At the DFT (PBEsol) level, Ag substituting for Cu (site 1 of 3) in PdCu5 (space group Cmmm) (1 in 30) shows a density of states within about 0.4 eV of the Fermi level of 0.313 states/eV per atom.

According to DFT (PBEsol), Ta4PdIr11 (space group P4/mmm) (middle pair) has a density of states within about 0.4 eV of the Fermi level of 0.397 states/eV per atom.

According to optB86b-vdW, a neutral W-on-Al antisite (site 1 of 2) in WAlN2 (space group P3m1) (32-atom cell) has a density of states within about 0.4 eV of the Fermi level of 0.246 states/eV per atom.

According to r2SCAN+rVV10, Ca-site Ta (Ta_Ca) in Ca1 S2 Y1 (space group R-3m, rhombohedral) (site fraction 1/7) has a density of states within about 0.4 eV of the Fermi level of 0.306 states/eV per atom.

At the HISS level, Cu1 Ga1 N2 Ti4 (space group P-6m2, hexagonal) shows a density of states within about 0.4 eV of the Fermi level of 0.326 states/eV per atom.

At the DFT (PBEsol) level, Rh-site Au (Au_Rh) (4-fold site) in La2 P4 Pt1 Rh3 (space group C222, orthorhombic) (site fraction 1/9) shows a density of states within about 0.4 eV of the Fermi level of 0.422 states/eV per atom.

According to DFT (PBEsol), Al1 B4 Mn3 (space group Pmmm, orthorhombic) has a density of states within about 0.4 eV of the Fermi level of 0.515 states/eV per atom, a spin polarisation near the Fermi level of 13.15 % and a largest spin moment on one atom of 1.578 μB.

At the BEEF-vdW level, Ga2 N1 Ti3 (space group P4132, cubic) shows a density of states within about 0.4 eV of the Fermi level of 0.747 states/eV per atom.

According to r2SCAN+SOC, a neutral Zr monovacancy (V_Zr) (site 2 of 2) in Al1 Ga1 Zr6 (space group P-6m2, hexagonal) (supercell size: 24 atoms) has a density of states within about 0.4 eV of the Fermi level of 0.889 states/eV per atom.

According to DFT (PBEsol), a neutral Ru-on-Al antisite defect (Ru_Al) in Al2 Ru3 Ti1 (space group P4/mmm, tetragonal) (supercell size: 24 atoms) has a density of states within about 0.4 eV of the Fermi level of 0.627 states/eV per atom.

At the DFT (PBEsol) level, Ca-site La (La_Ca) in Ca2 Ir1 Mg3 (space group P63/mmc, hexagonal) (site fraction 1/12) shows a density of states within about 0.4 eV of the Fermi level of 0.605 states/eV per atom.

At the hybrid DFT (HSE06) level, a neutral Ni monovacancy (V_Ni) (next to 3 Au, 3 Bi, 2 In and 6 Ni) in Au1 Bi1 In1 Ni3 (space group P3m1, trigonal) (supercell size: 36 atoms) shows a density of states within about 0.4 eV of the Fermi level of 0.355 states/eV per atom.

At the DFT (r2SCAN) level, a neutral Pd-on-Al antisite (8-fold site) in Pd5CuAl6 (space group P2/m) (24-atom cell) shows a density of states within about 0.4 eV of the Fermi level of 0.287 states/eV per atom.

According to DFT (PBEsol), a neutral Cs monovacancy (V_Cs) in caesium hexafluoroiridate(IV) (space group Fm-3m, cubic) (supercell size: 36 atoms) has a density of states within about 0.4 eV of the Fermi level of 0.554 states/eV per atom, a spin polarisation near the Fermi level of -73.11 %, a net spin moment of the cell of 5 μB and a largest spin moment on one atom of 0.670 μB.

According to DFT (PBEsol), Zn substituting for Al in CuInAl (space group Ima2) (25% Zn) has a density of states within about 0.4 eV of the Fermi level of 0.356 states/eV per atom.

At the rev-vdW-DF2 level, Au1 In8 Pd6 (space group R-3, rhombohedral) shows a density of states within about 0.4 eV of the Fermi level of 0.357 states/eV per atom.